Within DFT (r2SCAN), a pair made of an interstitial hydrogen atom and carbon replacing oxygen in monoclinic hafnium dioxide (space group P2_1/c) (on the O site with 3 Hf neighbours at a mean 2.08 Å, net spin 1 μB at charge +2 and 0 μB at charge +1) (remark: it has rearranged away from the named sites; one charge is never the lowest (negative U); the host also self-traps holes; such energies were too low in their lab check) is found to have a vertical photoluminescence energy for hole capture at charge +1 of 0.65 eV and a vertical optical transition energy for hole ionization at q = +2 of 2.80 eV.
NO adsorbed on the clean RuAl(110) surface (coverage 1.00 per nm², intact) was studied in vdW-DF2 (remark: the same calculation in r2SCAN+rVV10 missed its lab check; at best metastable, as a reacted form is lower in r2SCAN+rVV10), where its adsorption energy (negative if bound) equals -2.36 eV.
Within DFT (r2SCAN), S at the Σ19 (331)[1-10] symmetric tilt grain boundary in fcc Cu (0.9 solute atoms per nm²) (remark: this method missed its lab check) is found to have a ΔE_seg of the lowest-energy segregation site vs. the most stable bulk Cu site (negative = favourable) of -0.66 eV.
InAs (F-43m) with Si on 6.25% of the As sites (1.1×10²¹ cm⁻³) (periodic array of neutral dopants, at the undoped r2SCAN+rVV10 lattice, no spin-orbit coupling) was studied in LAK on r²SCAN geometries (remark: the same calculation in HSE06 missed its lab check), where its Burstein–Moss shift ΔEBM (undoped host, rigid bands, same hole concentration) equals 0.534 eV, its rigid-band m*_opt of the dopant-free host at matched hole concentration equals 0.516 mₑ and its unscreened plasma energy of the undoped host in the rigid-band approximation at the same hole concentration equals 1.72 eV.
The ligand transfer Cl* + CF3COOH → CF3COO* + HCl, which hands CF3COO to a top Ni atom (originally bonded to 5 Cl) on NiCl2(10-14) (1.44 nm² cell) was studied in RPBE//r²SCAN+rVV10 (remark: r2SCAN+rVV10 missed its lab check on barriers; a lower path may exist), where its forward activation barrier starting from the adsorbed reactant equals 1.20 eV, its energy of the TS referenced to the separated reactants equals 0.99 eV, its reverse activation barrier relative to the adsorbed products equals 0.08 eV and its effective barrier including desorption, defined as the largest rise from any state to a later state equals 1.20 eV.
Within detailed balance with unit sticking on optB88-vdW//rev-vdW-DF2, SiF2 adsorbed on the (010) surface of NiSi with mixed Ni/Si termination (lattice parameters b < a < c) (remark: the same calculation in rev-vdW-DF2 missed its lab check on binding energies; some starts fell apart, so it may be short-lived) is found to have a log10 of the desorption rate constant in s⁻¹ at 200 °C of -5.0, a log10 of the desorption rate constant in s⁻¹ at 300 °C of -1.2 and a log10 of the desorption rate constant in s⁻¹ at 400 °C of 1.4.
Within rev-vdW-DF2//r²SCAN+rVV10, the reaction O-H* + Ru(EtCp)2 → O-Ru(EtCp)* + EtCpH (Ru(EtCp)2 = bis(ethylcyclopentadienyl)ruthenium) at a full inhibitor layer of (dimethylamino)trimethylsilane (bound by SiMe3(NMe2) + H* → SiC3H9* + C2H7N; 3.0 per nm²) on hydroxylated monoclinic ZrO2(-111), with 4.5 bridging OH per nm² (1.33 nm² cell) (remark: not checked against measurements; from a constrained structure, not a true saddle) is found to have a transition-state energy referenced to the reactants at infinite separation of 5.47 eV, an ETS − EIS, with the adsorbed state as initial state (IS) of 5.98 eV and an ETS(inhibited) − ETS(uninhibited), each at its best site of 4.58 eV.
Within rev-vdW-DF2//r²SCAN+rVV10, the etch step *RuOCl2 + *Cl → RuOCl3(g) (the Ru is an adatom, and takes Cl from the terrace) on Ru(0001) at a terrace loading of 1.0 Cl/nm² (1.01 nm² cell) (remark: not checked against measurements) is found to have an E(adsorbed product, lowest form found) − E(reactant state) of 0.21 eV.
Within RPBE//rev-vdW-DF2, Pt(acac)2 on Pt(111) (acac: acetylacetonate) (remark: the same calculation in rev-vdW-DF2 missed its lab check) is found to have an adsorption energy E_ads (negative = bound) of 0.64 eV and a formation energy relative to Pt(s), CH4(g), H2O(g) and H2(g) of 14.40 eV.
Within RPBE//rev-vdW-DF2, Al–CH2CHCH2 bond cleavage in adsorbed Al(CH2CHCH2), giving Al* + CH2CHCH2*, on Al/Ni-terminated NiAl(110) (remark: the saddle has no imaginary mode on a rigid slab) is found to have an ETS − EIS, with the adsorbed reactant as initial state of 1.67 eV.
An In atom (with a share of the trapped electrons; neighbours O at 2.11, 2.17 and 2.30 Å; nearest metal In at 2.82 Å; 3.38 Å from the defect) at interstitial H (charge -1; as a hydroxyl; nearest metals Zn at 2.2 Å, In at 2.5 Å, In at 2.7 Å, Ga at 3.3 Å and Ga at 3.3 Å) in amorphous mixed oxide of indium, gallium and zinc in the atomic proportions 3:1:2 was studied in HSE06 ΔSCF on r²SCAN geometries (remark: not checked against measurements; a learned potential made the glass; the structure isn't a minimum in HSE06; it may ionize in a larger cell; metals trap two of the electrons, and in HSE06 such forms are almost never as stable as charge +1; includes a lasting rearrangement of the glass; without the cell's charged background, about 0.2 eV higher per unit of positive charge), where its ΔEB(In 3d) with respect to the pristine-film In average equals -0.03 eV.
Within r²SCAN-D4//ωB97X-D3(BJ), gaseous CF3C≡CF (name: tetrafluoropropyne) is found to have an adiabatic ionization potential of 11.26 eV.
Within r²SCAN+rVV10, antipolar orthorhombic (Pbca) ZrO2 with Y on 6.25% of the cation sites and compensating vacancies on 1.56% of the O sites (clamped to the polar phase's (111) plane at -3% biaxial strain, in its own lowest orientation, one quasi-random Zr30Y2O63 cell) is found to have a cell volume normalised by the number of cation sites of 32.90 Å^3 and an average in-plane stress (positive = tensile, negative = compressive) of -12.2 GPa.
Within transition-state theory on optB88-vdW//r²SCAN+rVV10, the reaction MoCl5 → MoCl4* + Cl* at a full inhibitor layer of hexafluoroacetylacetone (enol) (bound by Hhfac → C5HO2F6* + ½ H2; 2.6 per nm²) on Mo (110), bare (1.54 nm² cell, gas at 10 Pa) (remark: not checked against measurements; from a constrained structure, not a true saddle; its electronic state is in doubt; the top may be a constrained point on the way into the layer; with estimated vibrations) is found to have a lg(k_rev/s⁻¹), T = 400 °C of 4.3.
An In atom (bonded to 5 O; 3.74 Å from the defect) at an O vacancy (charge +2; the missing O was bonded to 1 In, 1 Ga and 1 Zn; nearest metals Zn at 2.3 Å, Ga at 2.7 Å, In at 3.0 Å, In at 3.1 Å and Ga at 3.4 Å) in amorphous mixed oxide of indium, gallium and zinc in the atomic proportions 2:1:2 was studied in DFT (r2SCAN) (remark: such values missed their lab check, which had only other elements; a learned potential made the glass), where its ¹¹⁵In quadrupolar coupling constant C_Q equals 270 MHz and its quadrupole asymmetry parameter η equals 0.38.
Within ωB97M-V//r²SCAN+rVV10, the reaction CoCp(CO)2 → Co(CO)2* + C5H5* (CoCp(CO)2 = dicarbonyl(cyclopentadienyl)cobalt) on amorphous Al2O3 with 7.2 OH per 100 Å² of surface (1.11 nm² cell) (remark: not checked against measurements; one patch of a glass that a learned potential made; other bonds change too; the product is barely a minimum; the slab has a lower form) is found to have a ΔEr for forming the adsorbed products from the non-interacting reactants of 1.14 eV.